Computed values

Within DFT-PBEsol, the band of the antisymmetric Mo-Cl stretch of Cl bonded to Mo (one mode per cell) at the reacting site before the step O-MoCl4* + SiH4 → O-MoHCl3* + SiH3Cl (earlier: MoCl5 binds at O-H and loses Cl as HCl) on α-cristobalite SiO2(101) with 4.9 single silanols per nm² (1.6 nm² cell) (remark: not checked against measurements) is found to have an IR intensity per cell from the dynamic dipole normal to the surface of 0.3 km/mol.
Within DFT-PBEsol, the band of the Si-N stretch of NH2 bonded to Hf and Si (4 modes per cell) at the reacting site after the step N-H* + Hf(OMe)4 → N-Hf(OMe)3* + MeOH on β-Si<sub>3</sub>N<sub>4</sub>(0001) functionalized with NH<sub>2</sub> at 6.0/nm² and NH at 6.0/nm² (1.5 nm² cell) (remark: not checked against measurements; the product may have lower forms; rough, from few k-points) is found to have an IR intensity per cell summed over both in-plane directions of 510 km/mol.